DFT results

compound; case; functional; remark; reacting H-O distance at the transition state [Å]; reacting C-O distance at the transition state [Å]; reacting C-H distance at the transition state [Å]
amorphous Si3N4 film surface with NH2 and NH site densities of 4.3 and 4.3 nm⁻², respectively; "reaction [C4H6O2]H* + RuO4 → [C4H6O2]ORuO2(OH)* at a full inhibitor layer of butanoic acid (bound by nPrCOOH + NH2* → C4H7O2* + NH3; 4.3 per nm²), 1.16 nm² supercell"; r2SCAN+rVV10; "one patch of a glass that a learned potential made; the slab has a lower form"; 1.15; 2.52; 1.44